| Compound | Symmetry | Functional | Remark | Result |
|---|---|---|---|---|
| MnVO₃ | Cmcm, orthorhombic | r2SCAN+U | - | calculated least direct gap 2.27 eV |
| NpCoB₄ | I4/mmm, tetragonal | DFT-r2SCAN | the magnetic order is undecided | largest atomic moment 3.20 μB; magnetisation 0.72 T; size of the spin polarisation at Fermi level 60 % |
| CrVO4 | Cmmm | DFT-PBE | - | shear modulus 114 GPa; Young's modulus 293 GPa |
| WMnFe₂ | F4̄3m, cubic | DFT-PBE | - | net moment 1.26 μB per atom |
| Bi₂TeSeI₂ | Pmn2₁, orthorhombic | HSE06+D3 | - | volume 32.5 Å³ per atom |
| AgCu₂NiS₄ | I4̄2m, tetragonal | DFT-r2SCAN | - | volume 18.2 Å³ per atom |
| Nb(BF₄)F₄ | Cmcm, orthorhombic | DFT-r2SCAN | - | volume 13.9 Å³ per atom |
| HfSn₂O₆ | P3̄1m, trigonal | r2SCANh | - | energy of formation -2.42 eV per atom |
| LiOsSi | P4/nmm, tetragonal | DFT-r2SCAN | - | volume 17.2 Å³ per atom |
| hexagonal Li3P | P63/mmc | AFQMC on cohesion (against r2SCAN) | - | correction by AFQMC to the cohesive energy 0.09 eV per atom |
| Ca2AuSb | Fm-3m | DFT-r2SCAN | - | density 6.30 g/cm³; energy above competing phases 21 meV/atom |
| CsAuC2 | P4/mmm | DFT-HSE06 | - | calculated band gap 2.70 eV |